BiSc4S3 (I4/mmm, No. 139), -1% uniaxial strain along [110] by DFT (PBEsol) → electronic density of states near the Fermi level (within about 0.2 eV) 0.466 states/eV per atom, strain energy per atom 0.604 meV atom⁻¹, stress along the uniaxial loading direction (positive for tension) -0.949 GPa
CuSr (Pm-3m, No. 221) by DFT (r2SCAN) → electronic density of states near the Fermi level (within about 0.2 eV) 0.761 states/eV per atom, mean Fermi speed 6.173 10⁵ m/s, modulus of rigidity (Hill average) 17.29 GPa, isotropic Young's modulus in the Voigt–Reuss–Hill (VRH) scheme 44.02 GPa, energy relative to the P63/mmc phase 179.9 meV atom⁻¹, polycrystalline Poisson's ratio ν (Hill average) 0.273
GaInCu2Ag2Sc2 (P-4m2, No. 115) by DFT-LDA → electronic density of states near the Fermi level (within about 0.2 eV) 0.361 states/eV per atom
IrTa9 (C2/m, No. 12), +1% uniaxial strain along [010] by DFT-LDA → electronic density of states near the Fermi level (within about 0.2 eV) 0.923 states/eV per atom
In2Sb2S3Te3 (P2/m, No. 10), +1.2% shear strain between [100] and [010] by DFT-LDA → electronic density of states near the Fermi level (within about 0.2 eV) 0.238 states/eV per atom
CuPd2Co2 (I4mm, No. 107) by DFT-LDA → electronic density of states near the Fermi level (within about 0.2 eV) 0.831 states/eV per atom, spin polarisation in the vicinity of the Fermi level -47.48 %, maximum local spin moment 1.742 μB, μ_orb of the most magnetic element 0.070 μB
Mn6Si (R-3m, No. 166) by HSEsol (remark: doubtful: the run may have ended in a false, metastable or unconverged electronic or spin state) → electronic density of states near the Fermi level (within about 0.2 eV) 0.335 states/eV per atom, spin polarisation in the vicinity of the Fermi level -28.35 %, maximum local spin moment 4.193 μB
Sc4SbTe3 (Pmm2, No. 25) by DFT-LDA → electronic density of states near the Fermi level (within about 0.2 eV) 0.666 states/eV per atom
L12 Ru3Nb, -2.4% uniaxial strain along [110] by DFT (r2SCAN) → electronic density of states near the Fermi level (within about 0.2 eV) 1.069 states/eV per atom, mean Fermi speed 4.952 10⁵ m/s, stress along the uniaxial loading direction (positive for tension) -9.087 GPa
Pb2CSn (Ama2, No. 40), +1% biaxial strain in the (001) plane by DFT (PBEsol) → electronic density of states near the Fermi level (within about 0.2 eV) 0.342 states/eV per atom, strain energy per atom 1.352 meV atom⁻¹, average of the two in-plane principal stresses (tension taken as positive) 1.019 GPa
MgZnSiAl2 (I4mm, No. 107), +1% uniaxial strain along [110] by r2SCAN+D4 → electronic density of states near the Fermi level (within about 0.2 eV) 0.291 states/eV per atom, strain energy per atom 0.342 meV atom⁻¹, stress along the uniaxial loading direction (positive for tension) 0.690 GPa
VTiHfSe6 (Cm, No. 8) by vdW-DF-C09 → electronic density of states near the Fermi level (within about 0.2 eV) 0.539 states/eV per atom, spin polarisation in the vicinity of the Fermi level 75.77 %, maximum local spin moment 1.315 μB